| Crystal | Symmetry | System | Theory | Remark | Result |
|---|---|---|---|---|---|
| exchange reaction ScCl₃(g) + SiH₂I₂(g) → ScCl₂I(g) + SiH₂ClI(g) | - | - | ωB97X-D3(BJ) | - | reaction entropy at 298 K and 1 bar 13.2 J/(mol K); zero-point contribution to the reaction enthalpy 1.0 kJ/mol |
| cyclo[C(CH₃)(SiH)CHCHCHCH](ad) → CH3C5H4(ad) + SiH(ad) on PtSi(011) (Si-terminated, axes b < a < c) | - | - | RPBE//rev-vdW-DF2 | not checked against measurements | reaction energy (each species adsorbed separately) -0.04 eV |
| surface reaction NH₃_ads → NH₂_ads + H_ads on single-crystal Ir(211) | - | - | optB88-vdW//rev-vdW-DF2 | the same calculation in rev-vdW-DF2 missed its lab check | activation barrier from the adsorbed reactant 0.96 eV; energy of the transition state relative to the gas-phase reactant -0.47 eV |
| fcc aluminum | - | substitutional Fe dopant (FeAl) | RPBE | - | local moment on the solute 1.5 μB; change in the total moment from the defect 1.3 μB |
| aqueous cleavage of the Si-Si bond of Si(AsH2)(SiH3)(OH)-SiH3 (a cluster model of silicon with arsenic) by HF | - | 3 further explicit waters, etchant at 1 mol/L, associative path | ωB97M-V/SMD//B3LYP-D4 | this method missed its lab check | Gibbs energy barrier at 25 °C (largest rise from the reactants or any minimum reached first) 94.4 kJ/mol; log10 of the Eyring rate per bond in s⁻¹ (25 °C, 1 mol/L of etchant) -3.7; log10 of the second-order Eyring rate constant per bond in L mol⁻¹ s⁻¹ (25 °C, dilute limit) -3.7 |
| the bcc Mo(110) / 35.6 O atoms per nm² / bcc Mo(110) junction | - | listed from the bottom up, close-packed rows parallel | DFT (PBEsol) | the same calculation in r2SCAN missed its lab check; an idealized interface; the parted faces rebuild; a lower structure may exist | work of separation (at the weakest cut) 0.66 J/m² |
| a-Si:H with 10 at.% H (H₁₂Si₁₀₈ model) | - | one N2 molecule, at one cell's lowest site, centred 2.35 Å from the nearest atom of the undisturbed glass, closest contact N to H 2.35 Å | r²SCAN+rVV10 | not checked against measurements; a learned potential made the glass; for the intact gas, which may also react with the glass | solution energy (from the free gas, negative if bound) 0.05 eV; zero-point correction to the solution energy 0.03 eV |
| an adlayer of SiH3 on Si-terminated tetragonal MoSi2(112) | - | 1.24 nm² cell | optB88-vdW//rev-vdW-DF2 | not checked against measurements | mean formation energy per adsorbate (0.8 per nm², against SiH4(g) and H2(g)) -0.80 eV; mean formation energy per adsorbate (2.4 per nm², against SiH4(g) and H2(g)) -0.77 eV; mean formation energy per adsorbate (3.2 per nm², against SiH4(g) and H2(g)) -0.75 eV; mean formation energy per adsorbate (4.8 per nm², against SiH4(g) and H2(g)) -0.69 eV; mean formation energy per adsorbate (5.6 per nm², against SiH4(g) and H2(g)) -0.58 eV; mean formation energy per adsorbate (6.5 per nm², against SiH4(g) and H2(g)) -0.49 eV |
| PH₃/m-HfO₂(1̄11) adsorption system, fluorinated surface with 18.3 fluorine atoms/nm² | - | coverage 0.76 per nm², intact | r²SCAN+rVV10 | the surface is metastable, as it has a lower form; a bond of the surface opens | deformation energy of the surface 0.44 eV; deformation energy of the adsorbate 0.09 eV; interaction energy of the deformed adsorbate and surface -1.21 eV; nonlocal dispersion term of the adsorption energy -0.22 eV; zero-point energy change on adsorption 0.10 eV; highest harmonic wavenumber of the adsorbate 2485 cm-1 |
| gas-phase ligand exchange Pt(acac)2 + AlCl3 → Pt(acac)Cl + Al(acac)Cl2 | - | acac: acetylacetonate | ωB97X-D3(BJ) | - | activation entropy at 298 K and 1 bar (from separated reactants, singlet path) -178.2 J/(mol K); zero-point contribution to the activation enthalpy (from separated reactants, singlet path) 1.4 kJ/mol |
| aqueous cleavage of the Si-Si bond of SiH2(OH)-SiH2PH2 (a cluster model of phosphorus-doped silicon) by OH⁻ | - | 3 further explicit waters, etchant at 1 mol/L, associative path | ωB97M-V/C-PCM//B3LYP-D4 | this method missed its lab check; the change with temperature is unreliable | log10 of the Eyring rate per bond in s⁻¹ (80 °C, 1 mol/L of etchant) 5.8 |
| amorphous In2O3 | - | In atom (bonded to 5 O; 2.69 Å from the defect) at interstitial H (charge +1; as a hydroxyl; nearest metals In at 2.6 Å, In at 2.7 Å, In at 2.8 Å, In at 2.9 Å and In at 3.1 Å) | HSE06 on r²SCAN geometries | such values missed their lab check, which had only other elements; a learned potential made the glass; the sign means little, as η is near 1 | quadrupole coupling C_Q of ¹¹⁵In 189 MHz |
| SrHg2 | P6/mmm | r2SCAN structure | r²SCAN + Boltzmann transport with a constant mean free path | not checked against measurements; the lattice has imaginary phonons at 295 K in one or more functionals | transverse orbital magnetoresistance Δρ/ρ (averaged over three axes, with field times mean free path at 100 T nm) 1.7 %; transverse orbital magnetoresistance Δρ/ρ (averaged over three axes, with field times mean free path at 1000 T nm) 36 %; longitudinal orbital magnetoresistance Δρ/ρ (averaged over three axes, with field times mean free path at 100 T nm) 0.55 %; longitudinal orbital magnetoresistance Δρ/ρ (averaged over three axes, with field times mean free path at 1000 T nm) 10 % |
| H₂NO⁺ + H dissociation pathway of isolated NH₂OH⁺ | - | parent molecule: hydroxylamine | ωB97M-V//ωB97X-D3(BJ) | not checked against measurements | dissociation energy at 0 K 3.27 eV |
| neutral He atom interacting with a neutral Cl atom in vacuum | - | lowest electronic state found, head-on collision, by centre-of-mass energy | scalar-relativistic MP2 | not checked against measurements | distance of closest approach (at 1000 eV) 0.183 Å; distance of closest approach (at 3000 eV) 0.0928 Å |
| the reaction SiCl2CH3* → CH3* + SiCl2* on Cu(111) | - | - | r²SCAN+rVV10//rev-vdW-DF2 | the same calculation in rev-vdW-DF2 missed its lab check | activation barrier from the adsorbed reactant 1.28 eV |
| reaction Al(N(CH3)2)2(Me-amd)* → Al(N(CH3)2)(Me-amd)* + N(CH3)2* on Al-terminated RuAl(100) | - | Me-amd: N,N'-dimethylacetamidinate | rev-vdW-DF2 | this method puts whole depositions too far uphill | reaction energy (each species adsorbed separately) 0.46 eV |
| In-Ga-Zn oxide (amorphous, 4:1:1 metal atomic ratio) | - | O atom (neighbours In at 2.10 Å (which has 5 O), In at 2.15 Å (5 O), In at 2.18 Å (4 O); 2.34 Å from the defect) at an O vacancy holding one H (charge -1; as H on metal; the missing O was bonded to 2 In, 1 Ga and 1 Zn; nearest metals Zn at 1.8 Å, In at 1.8 Å, Zn at 2.5 Å, In at 2.7 Å and In at 3.5 Å) | HSE06 ΔSCF on r²SCAN geometries | not checked against measurements; a learned potential made the glass; it may ionize in a larger cell; metals trap two of the electrons, and in HSE06 such forms are almost never as stable as charge +1; without the cell's charged background, about 0.2 eV higher per unit of positive charge | core-level O 1s binding-energy shift (relative to its element's mean in the defect-free film) -1.02 eV |
| amorphous SiBCN containing 8 atomic percent hydrogen (modeled as Si₂₈B₂₄N₅₄C₈H₁₀) | - | reaction B-C + HF → B-F + H-C of one molecule with one B-C bond, at one 1.61 Å bond picked as typical, with the attacked B bonded to 2 N and 1 C, and the leaving C to 1 B and 3 Si at angles of 102°, 110° and 132° to the bond | transition-state theory on r²SCAN+rVV10 | not checked against measurements; the glass is a bond-switching model; this glass's gap and easiest reactions may be those of defects; may be several orders of magnitude too high; no tunnelling or back reaction | log10 of the rate constant in s⁻¹ (once the molecule is beside the bond, 25 °C) -19.5; log10 of the rate per bond in s⁻¹ (in equilibrium with the gas at 1 bar, 25 °C) -19.5 |
| clean (0001) face of Al₂O₃ in the alpha phase | - | surface Al atom (bonded to 3 O, and to F of the adsorbate; 0.5 Å above the adsorbate-free surface's top heavy atom; one of 2 alike) beside reacted SiF2 (split into Si (on O) and 2 × F (on Al)), coverage 0.73 per nm² | r²SCAN ΔSCF on r²SCAN+rVV10 geometries | its lab check passed, but had no case like this; other products may be lower | core-level Al 2p3/2 binding-energy shift (relative to the substrate's own line) -0.41 eV; initial-state part of the Al 2p3/2 shift (relative to the substrate's own line) -1.04 eV; final-state (screening) part of the Al 2p3/2 shift (relative to the substrate's own line) 0.63 eV |
| gaseous TiI4⁻ | - | doublet, anion of: titanium tetraiodide | ωB97X-D3(BJ) | - | zero-point energy 0.079 eV; lowest harmonic wavenumber 27 cm-1; highest harmonic wavenumber 313 cm-1 |
| In-Ga-Zn oxide (amorphous, 1:3:6 metal atomic ratio) | - | Zn atom (bonded to 4 O; 3.25 Å from the defect) at an O vacancy holding one H (charge +1; as H on metal; the missing O was bonded to 2 In, 1 Ga and 1 Zn; nearest metals In at 1.8 Å, Zn at 2.2 Å, Ga at 2.2 Å, In at 2.5 Å and Zn at 3.4 Å) | DFT (r2SCAN) | such values missed their lab check; a learned potential made the glass; includes a lasting rearrangement of the glass | quadrupole coupling C_Q of ⁶⁷Zn 22.6 MHz; field-gradient asymmetry η 0.40 |
| Li adatom on freestanding perfect graphene, biaxially stretched by 4% | - | - | RPBE on r²SCAN+rVV10 geometries | the same calculation in r2SCAN+rVV10 missed its lab check | binding energy (at its deepest site, against the free atom, positive if bound) 1.40 eV; energy relative to the free atom (at the transition state for passing through) 4.53 eV |
| a-In-Ga-O (cation ratio In:Ga = 1:2) | - | H on metal at an O vacancy holding one H (charge +1) | DFT (r2SCAN) | such values missed their lab check, which had only other elements; a learned potential made the glass; some sites include a lasting rearrangement of the glass | size of the quadrupole coupling C_Q of ²H (mean over 6 sites) 0.055 MHz; size of the quadrupole coupling C_Q of ²H (lowest of 6 sites) 0.040 MHz; size of the quadrupole coupling C_Q of ²H (highest of 6 sites) 0.069 MHz; scatter (1σ) of the size of the quadrupole coupling C_Q of ²H (over 6 sites) 0.011 MHz |
| reaction Ti(N(CH3)2)2* → Ti(CH3NCH2)(N(CH3)2)* + H* on N/Ti-terminated TiN(100) | - | - | harmonic transition-state theory on rev-vdW-DF2 | this method missed its lab check on barriers; the barrier may be too low, as DFT didn't follow the whole path | log10 of the forward rate constant in s⁻¹ (200 °C) 7.5; log10 of the forward rate constant in s⁻¹ (300 °C) 8.5; log10 of the forward rate constant in s⁻¹ (400 °C) 9.2; log10 of the backward rate constant in s⁻¹ (300 °C, per site at unit coverages) 13.1 |
| Ru (0001), bare | - | reaction Hf(NMe2)4 → Hf(NMe2)3* + NMe2* (Hf(NMe2)4 = tetrakis(dimethylamido)hafnium) at a full inhibitor layer of iodoethane (bound by EtI → C2H4* + I* + ½ H2; 2.5 per nm²), less one molecule per cell,, 1.57 nm² cell | r²SCAN+rVV10 | the inhibitors move aside, over an unknown barrier | Bader charge of the reacting Hf atom at the transition state 2.29 e; Bader charge of the reacting N atom at the transition state -1.08 e |
| perovskite CaTiO3 with 1 Y for Ti and 1 interstitial H in 8 formula units | - | lowest arrangement found, stress-free, space group P1, pseudocubic axes a ≤ b ≤ c, single domain at 0 K and fixed strain | r²SCAN+rVV10 with PBEsol's Born charges and ε∞ | this method missed its lab check; the cell is polar, so this may be a frozen ferroelectric's response; r2SCAN+rVV10 overestimates undoped CaTiO3's permittivity | mean static permittivity 74.9; static permittivity along a 62.3; static permittivity along b 127; static permittivity along c 35.2 |
| wurtzite-structure ZnO with 25% of its cation sites occupied by Ca | - | stress-free, one quasi-random Zn36Ca12O48 cell | DFT (PBEsol) | the same calculation in r2SCAN+rVV10 missed its lab check | optical permittivity perpendicular to c 4.38; optical permittivity along c 4.43 |
| amorphous In-Ga oxide (In:Ga = 2:1) | - | O atom (neighbours Ga at 1.92 Å (which has 4 O), Ga at 2.02 Å (4 O), In at 2.32 Å (6 O), In at 2.41 Å (7 O); 2.63 Å from the defect) at an O vacancy holding one H (charge +1; as H on metal; the missing O was bonded to 1 In and 2 Ga; nearest metals Ga at 2.1 Å, Ga at 2.5 Å, In at 3.1 Å, Ga at 3.2 Å and Ga at 3.6 Å) | LAK ΔSCF on r²SCAN geometries | not checked against measurements; a learned potential made the glass; without the cell's charged background, about 0.2 eV higher per unit of positive charge | core-level O 1s binding-energy shift (relative to its element's mean in the defect-free film) 0.16 eV |
| amorphous Ga2O3 | - | O atom (bonded to 3 Ga; 2.91 Å from the defect) at an O vacancy (charge +2; the missing O was bonded to 3 Ga; nearest metals Ga at 1.7 Å, Ga at 2.0 Å, Ga at 2.0 Å, Ga at 3.0 Å and Ga at 3.5 Å) | DFT (r2SCAN) | not checked against measurements; a learned potential made the glass; includes a lasting rearrangement of the glass; without the cell's charged background, about 0.2 eV higher per unit of positive charge; with the core hole its sign may differ | initial-state O 1s binding-energy shift (relative to its element's mean in the defect-free film) 0.20 eV; initial-state O 1s binding-energy shift (relative to the same atom without the defect) 0.15 eV |
| I2 stacking fault on (0001) in a random wurtzite Al0.833In0.167N alloy | - | without segregation | PBEsol on r²SCAN geometries | the same calculation in r2SCAN missed its lab check | fault energy 124 mJ/m² |
| formation of Rh(SiH₃)(CO)₄ from RhH(CO)₄ and SiH₂ via gas-phase insertion | - | - | ωB97M-V//ωB97X-D3(BJ) | this method missed its lab check on transition metals' reaction enthalpies | reaction enthalpy at 298 K -263.0 kJ/mol; Gibbs energy of reaction at 100 °C and 1 bar -203.6 kJ/mol; Gibbs energy of reaction at 200 °C and 1 bar -187.0 kJ/mol; Gibbs energy of reaction at 300 °C and 1 bar -170.5 kJ/mol; Gibbs energy of reaction at 400 °C and 1 bar -154.0 kJ/mol |